{"formula": "one absorbed water molecule (undissociated or split into a hydroxyl pair) in an amorphous oxide with cation ratio In:Ga:Zn = 3:1:1", "case": "at a site beside a void where it rests at charge 0 as a whole molecule, with O bonded to In at 2.33 Å, In at 2.59 Å", "xc": "HSE06 (relaxed in HSE06)", "remark": "a learned potential made the glass; not checked against measurements, and a related check on crystals missed; one site in one model", "energy of two hydroxyls relative to the intact molecule [eV]": -0.01}
{"formula": "glassy HfAl2O5", "case": "reaction Al-O + NH3 → Al-NH2 + H-O of one molecule with one Al-O bond, at one 1.83 Å bond picked for a low transition state and for a low product, with the attacked Al bonded to 4 O, and the leaving O to 2 Al and 1 Hf at angles of 109° and 132° to the bond", "xc": "r²SCAN+rVV10", "remark": "a learned potential made the glass; other bonds change too", "zero-point correction ΔE_ZPE for the intact molecule adjacent to the bond before reaction (vs. isolated molecule and pristine glass) [eV]": 0.19, "ZPE correction to the barrier measured from the separated reactants (free gas and empty glass) [eV]": 0.04, "ΔE_ZPE for the reaction (starting from the free gas and the empty glass) [eV]": 0.14}
{"formula": "elementary step SiI3OH* + * → SiI3* + OH* on tetragonal WSi2(112) with Si termination", "xc": "harmonic transition-state theory on optB88-vdW//rev-vdW-DF2", "remark": "the same calculation in rev-vdW-DF2 missed its lab check on barriers; a lower path, on which other bonds change too, may exist; only an estimate, as no saddle converged; further bonds break past the saddle", "log10 k_f(200 °C) in s⁻¹": 9.1, "log10 k_f(300 °C) in s⁻¹": 9.7, "log10 k_f(400 °C) in s⁻¹": 10.1, "log10 of the backward rate constant in site⁻¹ s⁻¹ at 300 °C and unit coverages": -2.7, "log10 of the reactive sticking coefficient at 300 °C": -1.0}
{"formula": "gas-phase dissociative electron attachment e⁻ + InCl3(NHMe2) → InCl3⁻ + HNMe2", "xc": "r²SCAN-D4//ωB97X-D3(BJ)", "remark": "not checked against measurements", "minimum energy thermochemically required for the reaction at 0 K [eV]": -1.03}
{"formula": "ZrO2", "sg": "Pca21", "case": "Si on Zr's site", "xc": "DD-RSH-CAM", "remark": "this charge state isn't settled", "minimum Si–O interatomic distance in charge state +4 [Å]": 1.67, "Δr(Si) from the lattice site, q = +4 [Å]": 0.75, "minimum Si–O interatomic distance in charge state +2 [Å]": 1.66, "Δr(Si) from the lattice site, q = +2 [Å]": 0.23, "minimum Si–O interatomic distance in charge state 0 [Å]": 1.69, "Δr(Si) from the lattice site, q = 0 [Å]": 0.25}
{"formula": "O-precovered Mo(110) (θ = 0.5 ML, threefold hollows, 2×1 structure)", "case": "Mo(CO)6 adsorbed, cell footprint 1.12 nm²", "xc": "transition-state theory on optB88-vdW//r²SCAN+rVV10", "remark": "not checked against measurements", "log10 of the rate coefficient for molecular desorption in s⁻¹ at 150 °C": 12.7}
{"formula": "the gas-phase protolysis NbF5 + HCOOH → Nb(HCOO)F4 + HF", "xc": "transition-state theory with Eckart tunneling on PBE0-D3(BJ)//ωB97X-D3(BJ)", "remark": "the same calculation in ωB97M-V missed its lab check on rates; overstated, as the saddle lies below the reactants", "log10 of the bimolecular rate constant in cm³/(molecule·s) at 100 °C (high-pressure limit)": -16.0, "log10 of the bimolecular rate constant in cm³/(molecule·s) at 200 °C (high-pressure limit)": -15.7, "log10 of the bimolecular rate constant in cm³/(molecule·s) at 300 °C (high-pressure limit)": -15.4, "log10 of the bimolecular rate constant in cm³/(molecule·s) at 400 °C (high-pressure limit)": -15.2}
{"formula": "Pca21-phase HfO2 with W on 12.5% and vacancies on 6.25% of the cation sites, the vacancies compensating the dopant charge", "case": "zero stress, one Hf26W4O64 SQS supercell, coherent switching path through the t-phase", "xc": "r²SCAN+rVV10", "remark": "the tetragonal structure is distorted", "mean anion displacement relative to the cations [Å]": 0.551, "Z* of an anion averaged over its travel [e]": -1.96}
{"formula": "methyl-terminated amorphous SiO2 with residual OH (2.8 Si-CH3 and 1.4 OH per nm²), a model of SiOCH", "case": "reaction pyrrole → NC4H4* + H* (by N-H scission, opening one of the surface's Si-O bonds), cell footprint 1.45 nm²", "xc": "ωB97M-V//r²SCAN+rVV10", "remark": "not checked against measurements; one patch of a glass that a learned potential made; the slab may have a lower form", "reaction energy with the products still adsorbed, referenced to the separated reactants [eV]": 1.06}
{"formula": "interstitial metal atom, Mg, in a-SiN:H with hydrogen concentration of 20 at.%", "case": "in the 0 charge state, mean over the most stable site of each cell", "xc": "PBEsol on r²SCAN geometries", "remark": "not checked against measurements; the glass is a bond-switching model; the guest binds to a flaw of the glass in some cells", "solution energy relative to bulk Mg [eV]": -0.74, "solution energy (atomic Mg reference) [eV]": -2.46}
{"formula": "Pca2₁ HfO2 with La on 12.5% and W on 6.25% of the cation sites", "case": "fully relaxed, single Hf26La4W2O64 SQS", "xc": "r²SCAN+rVV10", "remark": "not checked against measurements", "orientationally averaged ε_∞": 4.81}
{"formula": "indium zinc oxide (amorphous, 1 In per 3 Zn)", "case": "In atom (bonded to 5 O; to 6 O without the defect; 2.56 Å from the defect) at an O vacancy (charge +2; the missing O was bonded to 1 In and 3 Zn; nearest metals Zn at 2.0 Å, Zn at 2.3 Å, In at 2.6 Å, Zn at 2.7 Å and Zn at 3.3 Å)", "xc": "LAK on r²SCAN geometries", "remark": "such values missed their lab check, which had only other elements; a learned potential made the glass", "¹¹⁵In NQCC (C_Q) [MHz]": 300}
{"formula": "rutile-type TiO2", "case": "coherent epitaxial (101) film on RuO2 substrate, space group P21/c, parent rutile axes", "xc": "PBEsol", "remark": "the same calculation in PBEsol on the r2SCAN+rVV10 structure missed its lab check", "high-frequency dielectric constant along a": 7.58, "high-frequency dielectric constant along b": 7.33, "high-frequency dielectric constant along c": 8.78}
{"formula": "amorphous In-Ga oxide (In:Ga = 1:2)", "case": "In atom (neighbours O at 2.10, 2.11, 2.12, 2.18 and 2.29 Å; nearest metal Ga at 3.22 Å; 3.1 Å from the defect) at an O vacancy (charge +1; the missing O was bonded to 1 In and 2 Ga; nearest metals In at 2.1 Å, Ga at 2.3 Å, Ga at 2.4 Å, In at 3.1 Å and Ga at 3.5 Å)", "xc": "LAK on r²SCAN geometries", "remark": "a learned potential made the glass; this form is never the stable one in HSE06", "N_s↑ − N_s↓ in the atom's PAW sphere [electrons]": 0.004, "p component of the local spin magnetization in the PAW sphere [electrons]": 0.000, "atomic d spin population ρ_d within the PAW radius [electrons]": 0.001}
{"formula": "reaction Hf(N(CH3)2)3(NH2)* → Hf(N(CH3)2)2(NH2)* + N(CH3)2* on Hf/N-terminated HfN(100)", "xc": "harmonic transition-state theory on optB88-vdW//rev-vdW-DF2", "remark": "the same calculation in rev-vdW-DF2 missed its lab check on barriers; the program warned about an electronic state", "log10 of the backward rate constant in site⁻¹ s⁻¹ at 300 °C and unit coverages": 6.8}
{"formula": "CH3O adlayer on the Al/Ir-terminated IrAl(110) surface", "case": "1.02 nm² of surface per periodic cell", "xc": "optB88-vdW//rev-vdW-DF2", "remark": "not checked against measurements; the surface itself rearranges", "average formation energy per adsorbate at a coverage of 6.8 nm⁻², relative to gas-phase CH4, H2O and H2 [eV]": 0.26, "average formation energy per adsorbate at a coverage of 7.8 nm⁻², relative to gas-phase CH4, H2O and H2 [eV]": 0.31, "average formation energy per adsorbate at a coverage of 8.8 nm⁻², relative to gas-phase CH4, H2O and H2 [eV]": 0.29, "average formation energy per adsorbate at a coverage of 9.8 nm⁻², relative to gas-phase CH4, H2O and H2 [eV]": 0.44, "average formation energy per adsorbate at a coverage of 11.7 nm⁻², relative to gas-phase CH4, H2O and H2 [eV]": 0.60}
{"formula": "reaction MoO(NH2)(g) → Mo(NH2)(g) + O(g)", "xc": "CCSD(T)//ωB97X-D3(BJ)", "remark": "not checked against measurements; some of this molecule's thresholds have a large triples correction; a structure keeps a stray imaginary mode", "BDE at 0 K [eV]": 6.69}
{"formula": "hydroxylated α-Al2O3(0001) termination with 15.3 μ-OH/nm²", "case": "Zr atom (in C4H12N2Zr; bonded to 2 N, and to 3 O of the surface) of the adsorbed product of the step O-H* + O-Zr(NMe2)3* → (O)2Zr(NMe2)2* + HNMe2 (earlier: Zr(NMe2)4 binds at O-H and loses NMe2 as HNMe2), 0.73 nm⁻² coverage", "xc": "r²SCAN on r²SCAN+rVV10 geometries", "remark": "the product may have lower forms", "Bader atomic charge q(Zr) in the electronic ground state [e]": 2.53, "Q_Bader of Zr (final state, incl. core-hole charge) [e]": 2.52, "Bader electrons gained by the adsorbate upon core-hole creation (overestimates the charge transfer)": 0.49}
{"formula": "Ti-doped antipolar orthorhombic Pbca HfO2 with 6.25% of the cation sites occupied by Ti", "case": "fully relaxed, single Hf30Ti2O64 SQS", "xc": "r²SCAN+rVV10", "mean net Bader charge of Ti [e]": 2.36, "mean net Bader charge of Hf [e]": 2.73, "mean net Bader charge of O [e]": -1.35}
{"formula": "gaseous SnH2(NCO)", "case": "name: dihydrido(isocyanato)tin", "xc": "ωB97M-V//ωB97X-D3(BJ)", "remark": "not checked against measurements", "adiabatic ionization potential [eV]": 7.76}
{"formula": "bixbyite indium sesquioxide", "case": "F_i–F_O, charge 0, atom: In with 5 O at 2.14 to 2.25 Å and 2 F at 2.17 to 2.20 Å, 2.2 Å from the defect", "xc": "HSE06 ΔSCF on r²SCAN geometries", "remark": "such values missed their lab check, which had only other elements", "ΔE_B(In 3d) relative to the same site in the perfect lattice [eV]": 0.13, "ΔE_B(In 3d) relative to the perfect-crystal In site average [eV]": 0.14}
{"formula": "a-In–Ga–Zn–O with cation ratio In:Ga:Zn = 5:1:6", "case": "Zn atom (bonded to 4 O; 3.39 Å from the defect) at an O vacancy holding one H (charge +1; as H on metal; the missing O was bonded to 3 In; nearest metals In at 2.1 Å, In at 2.3 Å, In at 2.6 Å, In at 2.9 Å and In at 3.3 Å)", "xc": "LAK on r²SCAN geometries", "remark": "such values missed their lab check; a learned potential made the glass", "nuclear quadrupole coupling constant C_Q of ⁶⁷Zn [MHz]": 25.4}
{"formula": "Ni(PF3)3 + HCl → NiHCl(PF3)3 (gas phase, oxidative addition)", "xc": "r²SCAN-D4//ωB97X-D3(BJ)", "remark": "the same calculation in ωB97M-V missed its lab check on activation energies", "enthalpic barrier at 298 K from infinitely separated reactants along the singlet reaction path [kJ/mol]": -23.4}
{"formula": "V_O near the interfaces of SiO2 on the two polar faces of 4H-SiC", "case": "2.5 Å into the amorphous SiO2 from interface 2, the C face, (000-1), of 4H-SiC against SiO2, at a site bonded to 2 Si, Fermi level at the VBM of 4H-SiC, against O2 molecules", "xc": "HSE06", "remark": "one site in one model; not checked against measurements", "ΔH_f (q = +2) [eV]": 5.02, "ΔH_f (q = +1) [eV]": 5.95, "ΔH_f (q = 0) [eV]": 5.88, "ΔH_f (q = -1) [eV]": 9.56, "ΔH_f (q = -2) [eV]": 13.66}